First-principles data

At the HSE06 level, ReRh3As4 (Pm, monoclinic) (biaxially strained by +2% in the (001) plane, cell otherwise fixed) shows a computed band gap of 0.00 eV. According to HISS, CrB-type manganese monoboride (+3% biaxial strain parallel to (001)) has a computed band gap of 0.00 eV. Experiment gives unstrained MnB (Pnma) a band gap of 0 eV (a metal, no gap). According to r2SCAN, Ge6SnS3Se4 (Cm, monoclinic) has a computed band gap of 0.18 eV. According to MS2, Y3PS2 (C2/m, monoclinic) (C2/m-type ordering) has a computed band gap of 0.00 eV.